DFT results

According to DFT (r2SCAN), TiMnRhPb in F-43m has a density of states within about 0.2 eV of the Fermi level of 0.159 states/eV per atom and a mean Fermi velocity of 1.698 10⁵ m/s.